First-principles data

When Ga₃Al₂P₄As (R3m, rhombohedral) is calculated with DFT (r2SCAN), the E_form is -0.6 eV/atom.